Computed values

## beta-Si3N4 [P63/m], C on Si's site next to interstitial O, charge -2, atom: O with 1 C at 1.23 Å, part of the defect
PBEsol ΔSCF on r²SCAN geometries results
remark: such values missed their lab check
core-level O 1s binding-energy shift (relative to O on N's site at charge +1): -3.97 eV

## sandwich of non-crystalline Al2O3 between TaN(001) slabs (oxygen content raised by 4.8 atoms per nm²), O atom (bonded to 4 Al at 1.82 to 1.96 Å; 4.3 Å into the amorphous Al2O3 from the electrode's outer plane) in a stack
PBEsol ΔSCF on r²SCAN geometries results
remark: atoms' shifts narrowly missed their lab check; one small model of the interface; the stack has a lower, rebuilt form; the shift's zero is unsure by a few tenths of an eV
core-level O 1s binding-energy shift (relative to the mean line 3 to 5.5 Å from the metal in the amorphous Al2O3): -0.05 eV
initial-state part of the O 1s shift (relative to the mean line 3 to 5.5 Å from the metal in the amorphous Al2O3): -0.09 eV
final-state (screening) part of the O 1s shift (relative to the mean line 3 to 5.5 Å from the metal in the amorphous Al2O3): 0.04 eV

## InGaZnO4 in the amorphous phase, O atom (neighbours Ga at 1.81 Å (which has 4 O), In at 2.06 Å (6 O), In at 2.10 Å (5 O)), defect-free, quenched sample 8
r²SCAN ΔSCF results
remark: not checked against measurements; a learned potential made the glass
core-level O 1s binding-energy shift (relative to its element's mean in the defect-free film): -0.27 eV

## hydroxylated monoclinic ZrO2(-111), with 4.5 bridging OH per nm², O atom (bonded to C, and to Zr of the surface; accepting an H bond from O) of intact adsorbed acetylacetone (enol), coverage 0.75 per nm²
r²SCAN ΔSCF on r²SCAN+rVV10 geometries results
remark: not checked against measurements; at best metastable, as a reacted form is lower; a bond of the surface opens
core-level O 1s binding-energy shift (relative to O bonded to C in gaseous Hacac): -1.27 eV
initial-state part of the O 1s shift (relative to O bonded to C in gaseous Hacac): 0.03 eV
final-state (screening) part of the O 1s shift (relative to O bonded to C in gaseous Hacac): -1.30 eV

## a-Al2O3-coated a-In3GaZn2O8, O atom (bonded to 1 H at 1.01 Å, 1 Zn at 2.02 Å and 2 In at 2.12 to 2.41 Å; bonded to the added H; 6.6 Å into the amorphous In3GaZn2O8 from the interface) at Sn on In's site with added H (charge +2; 7.1 Å into the amorphous In3GaZn2O8 from the interface) in a stack
HSE06 ΔSCF results
remark: atoms' shifts narrowly missed their lab check; one small model of the interface
core-level O 1s binding-energy shift (relative to the same atom without the defect): 2.42 eV

## low quartz (silicon dioxide), boron substituting for silicon complexed with a sodium interstitial, charge 0, atom: O with 1 B at 1.51 Å, 1 Si at 1.60 Å and 1 Na at 2.20 Å, 1.5 Å from the defect
HSE06 ΔSCF on r²SCAN geometries results
remark: such values missed their lab check
core-level O 1s binding-energy shift (relative to the perfect crystal): -0.88 eV

## amorphous phase of In-Ga-Zn-O with 5:1:6 cation stoichiometry, O atom (neighbours Zn at 1.91 Å (which has 3 O), Zn at 1.97 Å (4 O), Zn at 2.03 Å (4 O), Zn at 2.07 Å (4 O); 2.57 Å from the defect) at an O vacancy holding one H (charge -1; as H on metal; the missing O was bonded to 1 In, 1 Ga and 2 Zn; nearest metals Zn at 2.0 Å, In at 2.1 Å, Zn at 2.3 Å, Ga at 2.4 Å and Zn at 2.9 Å)
r²SCAN ΔSCF results
remark: not checked against measurements; a learned potential made the glass; it may ionize in a larger cell; metals trap two of the electrons, and in HSE06 such forms are almost never as stable as charge +1; without the cell's charged background, about 0.2 eV higher per unit of positive charge
core-level O 1s binding-energy shift (relative to its element's mean in the defect-free film): 0.55 eV

## bixbyite indium(III) oxide, phosphorus substituting for indium, charge +2, on the In site with 6 O at 2.13 to 2.23 Å, atom: O with 1 P at 1.59 Å and 3 In at 2.37 to 2.44 Å, 1.6 Å from the defect
HSE06 ΔSCF on r²SCAN geometries results
remark: such values missed their lab check
core-level O 1s binding-energy shift (relative to the perfect crystal): 2.31 eV

## nitrided SiO2 film on the Si(001) substrate, added O atom (bonded to 2 Si at 1.63 Å with an angle of 135°; 1.9 Å into the amorphous SiO2 from the interface) at an N dangling bond (backed by two Si) with O in place of the N (charge 0; 1.9 Å into the amorphous SiO2 from the interface) in a stack
r²SCAN ΔSCF on HSE06 geometries results
remark: atoms' shifts narrowly missed their lab check; one small model of the interface
core-level O 1s binding-energy shift (relative to the mean line inside the amorphous SiO2 without the defect): -0.29 eV

## amorphous In-Zn oxide (In:Zn = 1:3), O atom (of a hydroxyl; neighbours Zn at 2.04 Å (which has 5 O), Zn at 2.10 Å (4 O), In at 2.32 Å (6 O); H at 0.970 Å; 0.97 Å from the defect) at interstitial H (charge +1; as a hydroxyl; nearest metals Zn at 2.4 Å, Zn at 2.4 Å, Zn at 2.4 Å, In at 2.5 Å and In at 2.7 Å)
HSE06 ΔSCF on r²SCAN geometries results
remark: a learned potential made the glass; without the cell's charged background, about 0.2 eV higher per unit of positive charge
core-level O 1s binding-energy shift (relative to its element's mean in the defect-free film): 1.50 eV

## polar-oriented GaN with SiO2 overlayers, O atom (bonded to 1 Si at 1.59 Å and 1 Ga at 1.78 Å with an angle of 131°; 1.5 Å into the amorphous SiO2 from the interface at the N face (000-1) of GaN) in a stack
HSE06 ΔSCF results
remark: atoms' shifts narrowly missed their lab check; one small model of the interface
core-level O 1s binding-energy shift (relative to the mean line inside the amorphous SiO2): -1.24 eV

## non-crystalline In-Zn oxide of metal composition In:Zn = 1:1, O atom (neighbours Zn at 2.00 Å (which has 4 O), Zn at 2.02 Å (4 O), Zn at 2.09 Å (4 O), In at 2.20 Å (6 O); 3.44 Å from the defect) at an O vacancy (charge 0; the missing O was bonded to 1 In and 3 Zn; nearest metals In at 1.7 Å, Zn at 1.7 Å, Zn at 1.7 Å, Zn at 2.6 Å and Zn at 3.3 Å)
r²SCAN ΔSCF results
remark: not checked against measurements; a learned potential made the glass
core-level O 1s binding-energy shift (relative to its element's mean in the defect-free film): 0.16 eV

## amorphous HfO2 on amorphous In3GaZn2O8, O atom (bonded to 2 Zn at 1.95 to 2.04 Å and 2 In at 2.11 to 2.18 Å; 3.5 Å into the amorphous In3GaZn2O8 from the interface) in a stack
r²SCAN ΔSCF on HSE06 geometries results
remark: atoms' shifts narrowly missed their lab check; one small model of the interface
core-level O 1s binding-energy shift (relative to the mean line inside the amorphous In3GaZn2O8): 0.08 eV

## HfO2 (monoclinic, (010) orientation) between TiN(001) electrode layers, O atom (bonded to 3 Hf at 2.06 to 2.16 Å; 4.4 Å into the monoclinic HfO2(010) from the electrode's outer plane) in a stack
LAK ΔSCF on r²SCAN geometries results
remark: atoms' shifts narrowly missed their lab check; one small model of the interface; the stack has a lower, rebuilt form; the shift's zero is unsure by a few tenths of an eV
core-level O 1s binding-energy shift (relative to the mean line 3 to 5.5 Å from the metal in the monoclinic HfO2(010)): 0.11 eV

## amorphous HfO2 capacitor with Ti3AlC(001) electrodes, O atom (bonded to 2 Hf at 2.00 to 2.03 Å and 1 Ti at 2.00 Å; 2.8 Å from the defect's centre; 2.0 Å into the amorphous HfO2 from the electrode's outer plane) at an O vacancy (1.8 Å into the amorphous HfO2 from the electrode's outer plane) in a stack
r²SCAN ΔSCF results
remark: atoms' shifts narrowly missed their lab check; one small model of the interface; the stack's own moments are left out; the shift's zero is unsure by a few tenths of an eV
core-level O 1s binding-energy shift (relative to the mean line 3 to 5.5 Å from the metal in the amorphous HfO2 without the defect): -0.58 eV

## (0001) surface of ruthenium with every fcc hollow occupied by one hydrogen atom, O atom (in CH3O; bonded to C, and to 3 Ru of the surface) of reacted HCHO (turned into CH3O (with H from the slab, on Ru)), coverage 0.99 per nm²
r²SCAN ΔSCF on r²SCAN+rVV10 geometries results
remark: not checked against measurements; other products may be lower
core-level O 1s binding-energy shift (relative to O bonded to C in gaseous HCHO, after adding the adsorbate-free surface's work function): -3.06 eV
initial-state part of the O 1s shift (relative to O bonded to C in gaseous HCHO, after adding the adsorbate-free surface's work function): 1.64 eV
final-state (screening) part of the O 1s shift (relative to O bonded to C in gaseous HCHO, after adding the adsorbate-free surface's work function): -4.70 eV

## O-terminated TiN(111) (1 ML of O on the sites of the next N layer, with H on one third of the O atoms), O atom (in HO2; bonded to H and O, and to Ti of the surface) of reacted O2 (turned into HO2 (with H from the slab, on Ti)), coverage 1.08 per nm²
RPBE ΔSCF on r²SCAN+rVV10 geometries results
remark: not checked against measurements; an idealized termination; other products may be lower
core-level O 1s binding-energy shift (relative to O bonded to 2 H in gaseous H2O, after adding the adsorbate-free surface's work function): -3.36 eV

## beta-gallium(III) oxide, zirconium substituting for gallium, charge +1, on the Ga site with 6 O at 1.94 to 2.07 Å, atom: O with 2 Ga at 1.86 to 1.98 Å and 1 Zr at 2.02 Å, 2.0 Å from the defect
r²SCAN ΔSCF results
remark: such values missed their lab check
core-level O 1s binding-energy shift (relative to the same site in the perfect crystal): 0.63 eV
core-level O 1s binding-energy shift (relative to the mean over O's sites in the perfect crystal): 0.41 eV
initial-state part of the O 1s shift (relative to the same site in the perfect crystal): 0.69 eV
final-state (screening) part of the O 1s shift (relative to the same site in the perfect crystal): -0.06 eV

## amorphous In-Ga-Zn oxide (In:Ga:Zn = 1:1:4), O atom (neighbours Zn at 1.91 Å (which has 4 O), Zn at 1.98 Å (4 O), Zn at 1.99 Å (4 O); 3.39 Å from the defect) at an O vacancy holding one H (charge -1; as H on metal; the missing O was bonded to 1 In and 2 Zn; nearest metals Zn at 1.9 Å, Zn at 1.9 Å, In at 2.5 Å, Zn at 3.0 Å and Ga at 3.1 Å)
LAK ΔSCF on r²SCAN geometries results
remark: not checked against measurements; a learned potential made the glass; metals trap two of the electrons, and in HSE06 such forms are almost never as stable as charge +1; includes a lasting rearrangement of the glass; without the cell's charged background, about 0.2 eV higher per unit of positive charge
core-level O 1s binding-energy shift (relative to its element's mean in the defect-free film): -0.84 eV

## nitrided SiO2 film on the polar 4H-SiC surfaces, O atom (bonded to 3 Si at 1.82 to 1.86 Å; 4.2 Å from the defect's centre; 1.0 Å into the amorphous SiO2 from the interface at the Si face (0001) of 4H-SiC) at an O vacancy (charge +2; 3.0 Å into the amorphous SiO2 from the interface at the Si face (0001) of 4H-SiC) in a stack
r²SCAN ΔSCF on HSE06 geometries results
remark: atoms' shifts narrowly missed their lab check; one small model of the interface; not converged with the cell's size
core-level O 1s binding-energy shift (relative to the same atom without the defect): 2.63 eV

## Al2O3 film on a cation-terminated (001) In0.5Ga0.5As substrate, O atom (bonded to 3 Al at 1.73 to 1.82 Å; 4.6 Å from the defect's centre; 4.2 Å into the amorphous Al2O3 from the interface) at an O vacancy (charge 0; 3.3 Å into the amorphous Al2O3 from the interface) in a stack
PBEsol ΔSCF on HSE06 geometries results
remark: atoms' shifts narrowly missed their lab check; one small model of the interface; the alloy is an ordered stand-in
core-level O 1s binding-energy shift (relative to the same atom without the defect): -0.07 eV
initial-state part of the O 1s shift (relative to the same atom without the defect): -0.10 eV
final-state (screening) part of the O 1s shift (relative to the same atom without the defect): 0.03 eV

## amorphous In-Ga-Zn oxide (In:Ga:Zn = 5:1:3), O atom (of those within 4 Å) whose 1s level changes most at an O vacancy holding one H (charge +1)
LAK ΔSCF on r²SCAN geometries results
remark: not checked against measurements; a learned potential made the glass; without the cell's charged background, about 0.2 eV higher per unit of positive charge; some sites aren't minima in HSE06; some sites include a lasting rearrangement of the glass
core-level O 1s binding-energy shift (relative to its element's mean in the defect-free film, mean over 12 sites): 0.09 eV
core-level O 1s binding-energy shift (relative to its element's mean in the defect-free film, lowest of 12 sites): -0.73 eV
core-level O 1s binding-energy shift (relative to its element's mean in the defect-free film, highest of 12 sites): 0.57 eV
core-level O 1s binding-energy shift (relative to its element's mean in the defect-free film, mean over the 3 sites where it's bonded to 2 In, 1 Ga and 1 Zn): 0.37 eV
core-level O 1s binding-energy shift (relative to its element's mean in the defect-free film, mean over the 3 sites where it's bonded to 3 In and 1 Zn): 0.06 eV

## amorphous phase of In-Ga-Zn-O with 2:1:3 cation stoichiometry, O atom (of a hydroxyl; neighbours Zn at 1.98 Å (which has 4 O), Zn at 2.00 Å (4 O), Zn at 2.09 Å (4 O); H at 1.022 Å; 1.02 Å from the defect) at interstitial H (charge +1; as a hydroxyl; nearest metals Zn at 2.3 Å, Zn at 2.3 Å, Zn at 2.7 Å, Zn at 2.7 Å and Ga at 2.8 Å)
LAK ΔSCF on r²SCAN geometries results
remark: a learned potential made the glass; without the cell's charged background, about 0.2 eV higher per unit of positive charge
core-level O 1s binding-energy shift (relative to its element's mean in the defect-free film): 1.01 eV

## a-Al2O3-coated a-SiO2, O atom (bonded to 1 Si at 1.71 Å and 2 Al at 1.84 to 2.07 Å; 4.3 Å from the defect's centre; 0.9 Å into the amorphous Al2O3 from the interface) at an O vacancy (charge +2; 0.5 Å into the amorphous SiO2 from the interface) in a stack
HSE06 ΔSCF results
remark: atoms' shifts narrowly missed their lab check; one small model of the interface
core-level O 1s binding-energy shift (relative to the mean line inside the amorphous Al2O3 without the defect): 2.21 eV

## amorphous phase of In-Ga-Zn-O with 1:1:2 cation stoichiometry, O atom (neighbours Zn at 1.95 Å (which has 4 O), Zn at 2.00 Å (4 O), Zn at 2.04 Å (4 O), Zn at 2.07 Å (4 O)), defect-free, quenched sample 6
LAK ΔSCF on r²SCAN geometries results
remark: not checked against measurements; a learned potential made the glass
core-level O 1s binding-energy shift (relative to its element's mean in the defect-free film): 0.21 eV

## amorphous phase of In-Ga-Zn-O with 2:2:1 cation stoichiometry, O atom (neighbours In at 2.09 Å (which has 5 O), In at 2.10 Å (6 O), In at 2.10 Å (3 O); 3.03 Å from the defect) at interstitial H (charge -1; as H on metal; nearest metals In at 1.7 Å, In at 3.1 Å, In at 3.2 Å, Ga at 3.4 Å and Ga at 3.5 Å)
LAK ΔSCF on r²SCAN geometries results
remark: not checked against measurements; a learned potential made the glass; usually not the lowest form at this charge; includes a lasting rearrangement of the glass; without the cell's charged background, about 0.2 eV higher per unit of positive charge
core-level O 1s binding-energy shift (relative to its element's mean in the defect-free film): -1.00 eV

## ZnO(10-10) (wurtzite, clean surface), O atom (in ClMoO2; bonded to Mo, and to Zn of the surface) of the adsorbed product of the step MoO2Cl2 → MoO2Cl* + Cl*, coverage 0.75 per nm²
HSE06 ΔSCF on r²SCAN+rVV10 geometries results
remark: not checked against measurements; the product may have lower forms; less sure, as electrons probably drifted into a level that the hole pulls down
core-level O 1s binding-energy shift (relative to O bonded to Mo in gaseous MoO2Cl2): -2.20 eV

## amorphous SiO2 with a monoclinic HfO2(001) overlayer, O atom (bonded to 4 Hf at 2.12 to 2.63 Å; 2.6 Å from the defect's centre; 2.6 Å into the monoclinic HfO2 from the interface) at an O vacancy (charge -1; spin moment 1 μB; 1.5 Å into the monoclinic HfO2 from the interface) in a stack
PBEsol ΔSCF on HSE06 geometries results
remark: atoms' shifts narrowly missed their lab check; one small model of the interface; the mean of any spin-split line
core-level O 1s binding-energy shift (relative to the same atom without the defect): -0.30 eV

## alpha-aluminum oxide [R-3c], germanium substituting for aluminum complexed with silicon substituting for aluminum, charge 0, atom: O with 1 Si at 1.82 Å, 2 Al at 1.84 to 1.89 Å and 1 Ge at 2.37 Å, 1.8 Å from the defect
PBEsol ΔSCF on r²SCAN geometries results
remark: such values missed their lab check
core-level O 1s binding-energy shift (relative to the perfect crystal): -0.21 eV

## amorphous phase of In-Ga-Zn-O with 1:2:1 cation stoichiometry, O atom (neighbours Ga at 1.88 Å (which has 4 O), Ga at 1.92 Å (5 O), Ga at 1.93 Å (4 O), Zn at 2.30 Å (5 O); 2.41 Å from the defect) at interstitial H (charge -1; as H on metal; nearest metals Ga at 1.7 Å, Zn at 1.7 Å, Ga at 2.5 Å, Zn at 2.7 Å and Ga at 3.0 Å)
HSE06 ΔSCF on r²SCAN geometries results
remark: not checked against measurements; a learned potential made the glass; usually not the lowest form at this charge; includes a lasting rearrangement of the glass; without the cell's charged background, about 0.2 eV higher per unit of positive charge
core-level O 1s binding-energy shift (relative to its element's mean in the defect-free film): 0.26 eV

## pristine molybdenum (110) substrate, O atom (bonded to 3 Mo of the surface) of reacted MeSO3H (split into CH3OS (on Mo), O (on Mo) and OH (on Mo)), coverage 0.89 per nm²
RPBE ΔSCF on r²SCAN+rVV10 geometries results
remark: not checked against measurements; other products may be lower
core-level O 1s binding-energy shift (relative to O bonded to S in gaseous MeSO3H, after adding the adsorbate-free surface's work function): -3.62 eV

## 4H-SiC [P63mc], interstitial N next to interstitial O, 4H polytype, charge -1, on the C site with 4 Si at 1.88 to 1.90 Å, atom: O with 1 C at 1.44 Å and 3 Si at 1.84 to 2.00 Å, part of the defect
r²SCAN ΔSCF results
remark: such values missed their lab check
core-level O 1s binding-energy shift (relative to O on C's site at charge +2): -3.39 eV
initial-state part of the O 1s shift (relative to O on C's site at charge +2): -3.99 eV
final-state (screening) part of the O 1s shift (relative to O on C's site at charge +2): 0.60 eV